r2SCAN+rVV10 predicts that MgTlCsBr6 (space group #149) has a field gradient Vzz (Cs) of -6.03 ×10²¹ V/m², a field gradient's asymmetry (Cs) of 0.00, a quadrupole coupling size (Cs) of 0.500 MHz, a highest NQR line (Cs) of 0.107 MHz, a field gradient Vzz (Tl) of 0.26 ×10²¹ V/m² and a field gradient's asymmetry (Tl) of 0.00. r2SCAN gives NaYbB4H16 (space group #15) a field gradient Vzz (Na) of -0.83 ×10²¹ V/m², a field gradient's asymmetry (Na) of 0.70, a quadrupole coupling size (Na) of 2.08 MHz and a highest NQR line (Na) of 1.12 MHz.